First-principles data

Compound; Space group; Case; Theory; Result
ordered Sn0.25Ge0.25Si0.5O2; P2/m; -; SCAN; calculated VBM–CBM gap 2.76 eV
Co2P; Fm-3m; on the lattice of Ir2P; LDA; "DOS within ~0.2 eV of EF 0.925 states/eV per atom; average Fermi velocity 3.206 10⁵ m/s; Hill shear modulus 57.39 GPa; Young's modulus (Voigt–Reuss–Hill average) 132.6 GPa; c11 180.0 GPa; c12 6.09 GPa"
ordered ZnSe0.5Te0.5; P3m1; -; PET-OMat-S (machine-learned potential); formation energy from the elements -0.56 eV per atom
PtAs2; Pa-3; -; r²SCAN; softest optical mode frequency at q = 0 (negative if unstable) 106.5 cm⁻¹